* cubic SrTiO3, Y-on-Ti substitution: DFT-HSE06 shortest Y–O bond length, q = +1 2.12 angstrom, magnitude of the Y displacement from its lattice site for defect charge +1 0.14 angstrom